Calculated properties

[TASK] O vacancy with added F near the interface of orthorhombic HfO2(100) on amorphous SiO2, at a depth of 0.7 Å in orthorhombic HfO2, measured from interface 1 (remark: one site in one model; a metastable level in HSE06; the same calculation in HSE06 missed its lab check): transition level above valence band of orthorhombic HfO2 (+1/0) = 5.49 eV, transition level above valence band of orthorhombic HfO2 (0/-1) = 5.39 eV
[r2SCAN] V_O near the orthorhombic HfO2(100)/amorphous Al2O3 interface, site 5.9 Å deep in the orthorhombic HfO2 layer from interface 1, bound to 3 Hf atoms (remark: one site in one model; a metastable level in HSE06; the defect moves or rebonds away from this site; the same calculation in HSE06 missed its lab check): transition level above valence band of orthorhombic HfO2 (+2/+1) = 4.45 eV